Task: estimate the r2SCAN+rVV10 result for the (114) surface of AgCu2AsS4 in I-42m (remark: may be polar).
Answer: surface energy 0.59 J/m²

Q: What does r2SCAN give for the MnPd$_{4}$H(1 5 1) surface in Cmmm?
A: The surface energy is 1.30 J/m².

Task: estimate the r2SCAN+rVV10 result for the CuSnCl$_{3}$(21$\bar{3}$1) surface in R$\bar{3}$c (remark: perhaps lowered by a distortion).
Answer: surface energy 0.24 J/m²

Q: What does r2SCAN+rVV10 give for the Bi$_{2}$Mg$_{10}$Te$_{7}$(1 3 0) surface in Imm2 (remark: perhaps lowered by a distortion)?
A: The surface energy is 0.52 J/m².

Task: estimate the r2SCAN result for the YPtIn(1 1 0) surface in Pnma.
Answer: surface energy 1.19 J/m²

Task: estimate the r2SCAN result for the HfVF$_{6}$(01$\bar{1}$2) surface in R$\bar{3}$.
Answer: surface energy 0.49 J/m²

Q: What does r2SCAN give for the (001) surface of Fe4CoPt2Ga in P4/mmm?
A: The surface energy is 2.19 J/m².

Task: estimate the r2SCAN result for the MnIrAl(1 1 4) surface in I4/mmm.
Answer: surface energy 2.05 J/m²

Q: What does r2SCAN give for the CaF2-type NiSi$_{2}$(3 1 1) surface (treated as non-magnetic)?
A: The surface energy is 1.39 J/m².

Task: estimate the r2SCAN result for the (101) surface of ThMnCoSn2 in P4/nmm.
Answer: surface energy 1.14 J/m²

Task: estimate the r2SCAN result for the Fe$_{7}$Ge(0 0 1) surface in I4/mmm.
Answer: surface energy 1.95 J/m²

Q: What does r2SCAN+U give for the (10-17) surface of Mg2FeRuO6 in R3 (remark: may be polar)?
A: The surface energy is 1.40 J/m².

Q: What does r2SCAN+rVV10 give for the (103) surface of FeBi3 in Pnma?
A: The surface energy is 0.33 J/m².

Task: estimate the r2SCAN result for the SrMo$_{5}$O$_{8}$(0 1 2) surface in P2$_{1}$/c (remark: may be polar).
Answer: surface energy 1.31 J/m²

Q: What does r2SCAN give for the (102) surface of Zr6O2N in Pnnm?
A: The surface energy is 1.95 J/m².

Task: estimate the r2SCAN result for the orthorhombic BeSiN$_{2}$(1 0 0) surface.
Answer: surface energy 2.62 J/m²